First-principles data

Task: estimate the DFT (r2SCAN) result for a Ga atom (bonded to 5 O at 1.88 to 1.98 Å) (the higher in coupling of 2 such) in a-In-Ga-O (cation ratio In:Ga = 1:5) (no defects, quench #7) (remark: such values missed their lab check; a learned potential made the glass).
Answer: ⁷¹Ga quadrupole coupling C_Q (eQV_zz/h) 19.1 MHz and EFG tensor asymmetry 0.44

Task: estimate the DFT (r2SCAN) result for a Ga atom (bonded to 5 O; to 6 O without the defect; 3.68 Å from the defect) at an O vacancy (charge 0; the missing O was bonded to 3 Ga; nearest metals Ga at 1.5 Å, Ga at 1.5 Å, Ga at 2.4 Å, Ga at 2.9 Å and Ga at 3.3 Å) in amorphous Ga-Zn oxide (Ga:Zn = 5:1) (remark: such values missed their lab check; a learned potential made the glass).
Answer: ⁷¹Ga quadrupole coupling C_Q (eQV_zz/h) -20.0 MHz and EFG tensor asymmetry 0.80

Q: What does HSE06 on r2SCAN geometries give for a Ga atom (bonded to 5 O; 3.47 Å from the defect) at interstitial H (charge -1; as a hydroxyl; nearest metals Zn at 2.3 Å, Ga at 2.3 Å, In at 2.5 Å, Ga at 2.8 Å and Ga at 3.0 Å) in amorphous In-Ga-Zn-O (In:Ga:Zn = 1:4:1) (remark: such values missed their lab check; a learned potential made the glass; metals trap two of the electrons, and in HSE06 such forms are almost never as stable as charge +1)?
A: The ⁷¹Ga quadrupole coupling C_Q (eQV_zz/h) is 9.7 MHz.

Task: estimate the DFT (r2SCAN) result for a Ga atom (bonded to 4 O at 1.82 to 1.86 Å) (the 2nd highest in coupling of 4 such) in amorphous Ga-Zn oxide (Ga:Zn = 2:1) (defect-free, quenched sample 8) (remark: such values missed their lab check; a learned potential made the glass).
Answer: ⁷¹Ga quadrupole coupling C_Q (eQV_zz/h) 12.5 MHz and EFG tensor asymmetry 0.56

Q: What does HSE06 on r2SCAN geometries give for a Ga atom (bonded to 4 O at 1.81 to 1.89 Å) in amorphous In-Ga oxide (In:Ga = 1:2) (defect-free, quenched sample 7) (remark: such values missed their lab check; a learned potential made the glass)?
A: The ⁷¹Ga quadrupole coupling C_Q (eQV_zz/h) is 20.9 MHz.

Task: estimate the DFT (r2SCAN) result for a Ga atom (bonded to 5 O at 1.87 to 1.97 Å) in amorphous Ga2O3 (defect-free, quenched sample 7) (remark: such values missed their lab check; a learned potential made the glass; the sign means little, as η is near 1).
Answer: ⁷¹Ga quadrupole coupling C_Q (eQV_zz/h) 12.8 MHz and EFG tensor asymmetry 0.95